formula & case & method & remark & lowest-energy charge state over the entire GaAs bandgap [e] \\
\hline
As dangling bond (backed by two Ga) with added SH near the interface of Al2O3 on As-terminated GaAs(001) & depth 0.7 Å in the GaAs, upper As-terminated (001) face against Al2O3, interface 1 & HISS & one site in one model; shallow levels aren't counted; a lower structure may be missing; the passivant doesn't stay bonded at the defect; the defect moves or rebonds away from this site & 0.00 \\